Simulation summary

PBEsol on HSE06 geometries predicts that interstitial copper paired with a sulfur-for-oxygen substitution in baddeleyite-type HfO2 (charge 0, spin 1/2, on the O site with 3 Hf at a mean 2.08 Å, about C1 symmetry, nucleus: Hf with 7 O at 2.03 to 2.29 Å, 4.4 Å from the atom with the most spin) (remark: hardly checked against measurements for such a metal; this charge is never the stable one; the orbital term is left out, and may be large; the isotropic part lacks core polarization) has a ¹⁷⁷Hf isotropic hyperfine parameter a_iso of 47.8 MHz and a ¹⁷⁷Hf anisotropic hyperfine parameter b (A∥ = a + 2b) of 1.35 MHz.